DFT results

rhombohedral SrGe2 in R-3m; optPBE-vdW; formation energy per atom: -0.51 eV per atom
MoTiSiGe3 in C2, -1.5% biaxial strain in the (010) plane; PET-MAD-S 1.6 (machine-learned potential); average volume per atom: 14.5 Å3/atom
rhombohedral AuIrS2 in R-3m; PET-OMAD-S+D3(BJ) (machine-learned potential); formation energy per atom: -0.37 eV per atom
rhombohedral YFeB2O6 in R-3; HISS (remark: not the ground state); net spin moment: 0.50 μB per atom
MgCdSe2 in P-4m2, on the lattice of MgCdS2; DFT (r2SCAN); avg. NN distance rNN: 2.486 Å; ⟨d⟩ from the Se site to its 4 NNs: 2.499 Å
trigonal CsLiCdF6 in P312; PET-MAD-S 1.6 (machine-learned potential); incompressibility: 24 GPa
monoclinic Cu2ZnSiS3Te in Cm; hybrid DFT (HSE06); formation energy per atom: -0.56 eV per atom
tetragonal InMg in P4/mmm; WC (remark: doubtful); mean Fermi velocity ⟨vF⟩: 12.71 10⁵ m/s
trigonal Mo3Cu2Al3 in P3m1; DFT (r2SCAN); ρ(300 K): 81.7 μΩ cm
monoclinic YAuS2 in C2/m, in the unit cell of YAuSe2; evGW0@PBEsol; computed Eg: 3.19 eV
tetragonal AlB2As3 in I-4m2; DFT (r2SCAN); a-axis length: 3.559 Å; c: 15.67 Å; theoretical density: 4.575 g/cm³; avg. NN distance rNN: 2.169 Å
tetragonal YAgOSe in P4/nmm; DFT (r2SCAN); average volume per atom: 18.3 Å3/atom